{"compound": "TiVGe2Si2", "space_group": "C2", "system": "(100) face, 4.2 Å film", "method": "PBEsol", "mean nearest-neighbour distance [Å]": 2.530, "height difference between the highest and lowest nuclei in the film [Å]": 2.529, "shortest interatomic distance d_min [Å]": 2.519}
{"compound": "body-centered tetragonal In", "system": "(110) face, 7.3 Å film", "method": "PBE", "mean nearest-neighbour distance [Å]": 3.330, "height difference between the highest and lowest nuclei in the film [Å]": 4.789}
{"compound": "V5S4", "space_group": "I4/m", "system": "(110) face, 6.3 Å film", "method": "PBEsol", "mean nearest-neighbour distance [Å]": 2.331, "height difference between the highest and lowest nuclei in the film [Å]": 4.229, "shortest interatomic distance d_min [Å]": 2.290}
{"compound": "FeVSi2", "space_group": "P21", "system": "(100) face, 13.7 Å film", "method": "PBEsol", "remark": "doubtful", "mean nearest-neighbour distance [Å]": 2.310, "height difference between the highest and lowest nuclei in the film [Å]": 12.22, "shortest interatomic distance d_min [Å]": 2.203}
{"compound": "orthorhombic PtSi", "system": "(100) face, 5.6 Å film", "method": "PBEsol", "mean nearest-neighbour distance [Å]": 2.368, "height difference between the highest and lowest nuclei in the film [Å]": 4.486, "shortest interatomic distance d_min [Å]": 2.352}
{"compound": "NiFe", "space_group": "Pmma", "system": "(001) face, 4.3 Å film", "method": "r2SCAN", "mean nearest-neighbour distance [Å]": 2.404, "height difference between the highest and lowest nuclei in the film [Å]": 2.447, "shortest interatomic distance d_min [Å]": 2.404}
{"compound": "orthorhombic BaCl2", "space_group": "Pnma", "system": "(010) face, 9.4 Å film", "method": "r2SCAN", "mean nearest-neighbour distance [Å]": 3.042, "height difference between the highest and lowest nuclei in the film [Å]": 7.989, "shortest interatomic distance d_min [Å]": 2.979}
{"compound": "Ir3Pt", "space_group": "Pmmn", "system": "(010) face, 7.7 Å film", "method": "PBEsol", "mean nearest-neighbour distance [Å]": 2.652, "height difference between the highest and lowest nuclei in the film [Å]": 5.761, "shortest interatomic distance d_min [Å]": 2.627}
{"compound": "Tl2TiF6", "space_group": "P-3m1", "system": "(11-20) face, 5.9 Å film", "method": "PBEsol", "mean nearest-neighbour distance [Å]": 2.051, "height difference between the highest and lowest nuclei in the film [Å]": 5.080, "shortest interatomic distance d_min [Å]": 1.820}
{"compound": "ordered WSi1.5Ge0.5", "space_group": "Amm2", "system": "(010) face, 4.6 Å film", "method": "PBE", "mean nearest-neighbour distance [Å]": 2.570, "height difference between the highest and lowest nuclei in the film [Å]": 3.212, "shortest interatomic distance d_min [Å]": 2.533}
{"compound": "ZnAl2", "space_group": "Immm", "system": "(001) face, 16.9 Å film", "method": "PBEsol", "mean nearest-neighbour distance [Å]": 2.763, "height difference between the highest and lowest nuclei in the film [Å]": 15.49, "shortest interatomic distance d_min [Å]": 2.746}
{"compound": "AlCu", "space_group": "R-3m", "system": "(11-20) face, 5.6 Å film", "method": "PBE", "mean nearest-neighbour distance [Å]": 2.503, "height difference between the highest and lowest nuclei in the film [Å]": 4.014, "shortest interatomic distance d_min [Å]": 2.473}
{"compound": "PtNiSi2", "space_group": "Pmn21", "system": "(010) face, 10.8 Å film", "method": "PBE", "mean nearest-neighbour distance [Å]": 2.349, "height difference between the highest and lowest nuclei in the film [Å]": 9.710, "shortest interatomic distance d_min [Å]": 2.299}
{"compound": "FeB-type TiSi", "system": "(001) face, 5.0 Å film", "method": "PBE", "mean nearest-neighbour distance [Å]": 2.476, "height difference between the highest and lowest nuclei in the film [Å]": 4.358, "shortest interatomic distance d_min [Å]": 2.390}
{"compound": "rutile SnO2", "system": "(100) face, 9.5 Å film", "method": "PBEsol", "mean nearest-neighbour distance [Å]": 2.041, "height difference between the highest and lowest nuclei in the film [Å]": 9.305, "shortest interatomic distance d_min [Å]": 2.015}
{"compound": "GaAlAsSb", "space_group": "P3m1", "system": "(11-20) face, 6.2 Å film", "method": "PBEsol", "mean nearest-neighbour distance [Å]": 2.488, "height difference between the highest and lowest nuclei in the film [Å]": 4.849, "shortest interatomic distance d_min [Å]": 2.414}
{"compound": "AuCuSn2", "space_group": "Imm2", "system": "(010) face, 5.2 Å film", "method": "PBEsol", "mean nearest-neighbour distance [Å]": 2.636, "height difference between the highest and lowest nuclei in the film [Å]": 4.686, "shortest interatomic distance d_min [Å]": 2.414}
{"compound": "GeSb2Se4", "space_group": "R-3m", "system": "(11-20) face, 7.6 Å film", "method": "PBEsol", "mean nearest-neighbour distance [Å]": 2.512, "height difference between the highest and lowest nuclei in the film [Å]": 8.324, "shortest interatomic distance d_min [Å]": 2.413}
{"compound": "PtCuAl4", "space_group": "Cmme", "system": "(110) face, 8.9 Å film", "method": "PBE", "mean nearest-neighbour distance [Å]": 2.522, "height difference between the highest and lowest nuclei in the film [Å]": 7.425, "shortest interatomic distance d_min [Å]": 2.477}
{"compound": "SnPb2SeTe2", "space_group": "P-3m1", "system": "(11-20) face, 4.4 Å film", "method": "r2SCAN", "mean nearest-neighbour distance [Å]": 2.887, "height difference between the highest and lowest nuclei in the film [Å]": 2.075, "shortest interatomic distance d_min [Å]": 2.838}
{"compound": "RuCoAl2", "space_group": "P4/mmm", "system": "(110) face, 6.2 Å film", "method": "PBEsol", "mean nearest-neighbour distance [Å]": 2.484, "height difference between the highest and lowest nuclei in the film [Å]": 4.171, "shortest interatomic distance d_min [Å]": 2.419}
{"compound": "ordered Mg0.25Zn0.75O", "space_group": "Imm2", "system": "(100) face, 8.6 Å film", "method": "PBEsol", "mean nearest-neighbour distance [Å]": 1.944, "height difference between the highest and lowest nuclei in the film [Å]": 6.997, "shortest interatomic distance d_min [Å]": 1.877}
{"compound": "Ti3CN2", "space_group": "P21/m", "system": "(100) surface, 10.5 Å film", "method": "PBE", "mean nearest-neighbour distance [Å]": 2.019, "height difference between the highest and lowest nuclei in the film [Å]": 9.243, "shortest interatomic distance d_min [Å]": 1.914}
{"compound": "Hf2SSe2Te", "space_group": "Cm", "system": "isolated sheet, 2 layers", "method": "PBE+D3(BJ)", "mean nearest-neighbour distance [Å]": 2.638, "thickness t measured between outermost atomic centres [Å]": 9.804, "average layer-to-layer distance [Å]": 6.302}
{"compound": "akimotoite (MgSiO3)", "space_group": "R-3", "system": "(0001) face, 4.6 Å film", "method": "PBE", "mean nearest-neighbour distance [Å]": 1.821, "height difference between the highest and lowest nuclei in the film [Å]": 3.086, "shortest interatomic distance d_min [Å]": 1.802}
{"compound": "NaCl-type HfC", "system": "(001) face, 7.0 Å film", "method": "PBE", "mean nearest-neighbour distance [Å]": 2.270, "height difference between the highest and lowest nuclei in the film [Å]": 4.613, "shortest interatomic distance d_min [Å]": 2.233}
{"compound": "In2GaP3", "space_group": "Imm2", "system": "(010) face, 12.1 Å film", "method": "PBEsol", "mean nearest-neighbour distance [Å]": 2.423, "height difference between the highest and lowest nuclei in the film [Å]": 10.41, "shortest interatomic distance d_min [Å]": 2.361}
{"compound": "SbInSeTe2", "space_group": "R3m", "system": "isolated sheet, 3 layers", "method": "PBE+D3(BJ)", "mean nearest-neighbour distance [Å]": 2.931, "thickness t measured between outermost atomic centres [Å]": 26.11, "average layer-to-layer distance [Å]": 9.656}
{"compound": "HfTiN", "space_group": "Pmn21", "system": "(100) face, 4.7 Å film", "method": "PBE", "mean nearest-neighbour distance [Å]": 2.025, "height difference between the highest and lowest nuclei in the film [Å]": 3.099, "shortest interatomic distance d_min [Å]": 1.936}
{"compound": "alpha-cristobalite SiO2", "space_group": "P41212", "system": "(001) face, 5.3 Å film", "method": "r2SCAN", "mean nearest-neighbour distance [Å]": 1.563, "height difference between the highest and lowest nuclei in the film [Å]": 4.191, "shortest interatomic distance d_min [Å]": 1.515}
{"compound": "AuCd", "space_group": "R-3m", "system": "(11-20) surface, 10.5 Å film", "method": "PBEsol", "mean nearest-neighbour distance [Å]": 2.840, "height difference between the highest and lowest nuclei in the film [Å]": 9.287, "shortest interatomic distance d_min [Å]": 2.760}
{"compound": "TaW2N3", "space_group": "P-62c", "system": "(10-10) surface, 13.0 Å film", "method": "PBE", "mean nearest-neighbour distance [Å]": 2.164, "height difference between the highest and lowest nuclei in the film [Å]": 11.46, "shortest interatomic distance d_min [Å]": 2.090}